Calculations on a C–K defect pair (C<sub>Si</sub>–K<sub>i</sub>) in low quartz (SiO<sub>2</sub>) (ground-state structure at each charge state q) with HSE06 (remark: depends on the cell's size; not checked against measurements) yield a relaxation volume in charge state +1 with the Fermi level at the valence band maximum of -18.2 Å3, a trace of the relaxation volume tensor for q = +1, E<sub>F</sub> at the CBM of -1.4 Å3, a biaxial strain coefficient of the formation energy ((001) plane, tensile strain positive) in charge state +1, Fermi energy at the valence-band maximum of 31 meV/%, a strain derivative of the defect formation energy for uniaxial stress along [100] (tensile strain positive), charge state +1, E<sub>F</sub> at the VBM, minimum over defect orientations of -25 meV/% and a max ∂E<sub>form</sub>/∂ε for [100] uniaxial stress, tension positive, maximum taken over orientations, charge state q = +1, ε<sub>F</sub> = VBM of 45 meV/%.